{"formula": "clean TiN (100) facet", "case": "bis(ethylbenzene)molybdenum adsorbed on a full inhibitor layer of butanal (bound by butanal → C4H7O* + ½ H2; 5.6 per nm²), less one molecule per cell,, A = 1.78 nm² per cell", "xc": "transition-state theory on optB88-vdW//r2SCAN+rVV10", "remark": "not checked against measurements; with estimated vibrations", "activation energy for molecular desorption from the Arrhenius equation at 250 °C [eV]": 1.04, "base-10 logarithm of the rate constant for desorption of the intact molecule in s⁻¹ at 150 °C": 6.0, "base-10 logarithm of the rate constant for desorption of the intact molecule in s⁻¹ at 250 °C": 8.4, "base-10 logarithm of the rate constant for desorption of the intact molecule in s⁻¹ at 350 °C": 10.0}
{"formula": "MoF6 adsorbed on chlorinated monoclinic HfO2(-111), with 2.3 terminal Cl and 6.9 bridging Cl per nm²", "case": "coverage 0.76 per nm², intact", "xc": "r2SCAN+rVV10", "net Bader charge of the adsorbate [e]": -0.03, "vacuum energy level shift on adsorption [eV]": -0.08}